First-principles data

Task: estimate the r2SCAN-D4/SMD//B3LYP-D4 result for the aqueous oxidation of the Ge-H bond of GeF3-H by H2O2 (3 further explicit waters, etchant at 1 mol/L, multistep oxidation) (remark: this method missed its lab check; ωB97M-V's barriers for Ge and SiGe are far above those from measured etch rates).
Answer: Gibbs free energy barrier at 25 °C (largest rise from the reactants or any preceding minimum) 57.0 kJ/mol and decadic logarithm of the Eyring–Polanyi rate per bond in s⁻¹ at 25 °C with etchant at 1 mol dm⁻³ 2.8